Simulation summary

Formula  Symmetry  System  Theory  Remark  Result
TiAu4Zn3  P4/mmm  -  PBEsol  -  elastic constant C33 148.2 GPa; elastic constant C44 60.25 GPa; Poisson's ratio (Hill average) 0.419; longitudinal speed of sound in a polycrystal 3.614 km/s; transverse speed of sound in a polycrystal 1.353 km/s; elastic Debye temperature 182.6 K
TiAuIn  F-43m  at the lattice parameters of HfAuIn  PBEsol+DMFT  -  largest lasting moment of a d shell in the paramagnet 0.045 μB; largest instantaneous moment of a d shell 1.677 μB
MgSnPbAs2  Cm  -  OFR2  doubtful: it includes the strain energy of another functional's geometry  energy of mixing from MgSn2As2 and MgPb2As2 in the R-3m structure 4.322 meV/atom
MgGa2Te4  P-42m  -  PBEsol  -  elastic constant C33 37.84 GPa; elastic constant C44 16.69 GPa; Poisson's ratio (Hill average) 0.297; longitudinal speed of sound in a polycrystal 3.179 km/s; transverse speed of sound in a polycrystal 1.707 km/s; elastic Debye temperature 179.8 K